{"compound": "gas-phase dissociative ionization e⁻ + InH3(py) → InH3⁺ (as loosely held pieces) + pyridine + 2 e⁻", "system": "py: pyridine", "method": "B2GP-PLYP-D3(BJ)//ωB97X-D3(BJ)", "remark": "not checked against measurements", "thermochemical threshold energy at 0 K [eV]": 10.35}
{"compound": "amorphous Al2O3 with 7.2×10¹⁴ F atoms/cm²", "system": "reaction Al* + 3 F* + 3 SiBr4(g) → Al vacancy + AlBr3(g) + 3 SiFBr3(g) at a top Al atom (originally bonded to 2 O and 2 F), 1.11 nm² cell", "method": "rev-vdW-DF2//r²SCAN+rVV10", "remark": "r2SCAN+rVV10 missed its lab check on which materials etch; one patch of a glass that a learned potential made; the surface is metastable, as it has a lower form", "overall reaction energy per atom removed [eV]": 2.05}
{"compound": "reaction HI* + Cl* → HCl* + I* on W(110)", "method": "rev-vdW-DF2", "I-H distance in the transition state (breaking bond) [Å]": 1.85, "H-Cl distance in the transition state (forming bond) [Å]": 1.71, "magnitude of the transition state's imaginary frequency (rigid slab) [cm-1]": 237, "net Bader charge on the adsorbate in the transition state [e]": -0.56, "zero-point correction to the forward barrier [eV]": -0.04}
{"compound": "elementary step *SiBrCl2 → *SiBrCl + *Cl on the Si/Ti-terminated (131) facet of TiSi2 (C54 structure, a < b < c)", "method": "RPBE//rev-vdW-DF2", "remark": "not checked against measurements", "reaction energy (each species adsorbed separately) [eV]": -1.16}